Computed values

We ran vdW-DF2 on Ta4VW (C2/m, monoclinic) (+0.75% shear, axes [010] and [001]) and found that its computed band gap is 0.00 eV.
When InO3Sb (Pnma, orthorhombic) is calculated with evGW0@r2SCAN, the computed band gap is 3.08 eV.
When C24H18N6 (P-1, triclinic) (under 0.5 GPa) is calculated with HSE06+D3, the computed band gap is 0.60 eV.
We ran hybrid DFT (HSE06) on AsLiNa2Se4 (I-4, tetragonal) and found that its computed band gap is 1.99 eV.